First-principles data

| formula | space group | method | calculated widest DOS gap near the Fermi level EF [eV] | calculated ε(lowest unoccupied) − ε(highest occupied) [eV] |
|---|---|---|---|---|
| Cd₆S₂SeTe₃ | P3m1 | mTASK | 1.559 | 1.559 |